DFT results

formula & space group & method & result \\
\hline
Cu2 F7 Rb3 & I4/mmm, no. 139 & DFT (r2SCAN) & NN Cu–F separation 1.93 Å; NN Rb–F separation 2.83 Å \\
In2 S4 Te1 & I4/m, no. 87 & r2SCAN+rVV10 & linear pressure coefficient of Eg 18.4 meV/GPa; calculated dE_g/d ln V -0.47 eV; calculated derivative of the smallest direct gap with respect to ln V -2.29 eV; bulk modulus 25.4 GPa \\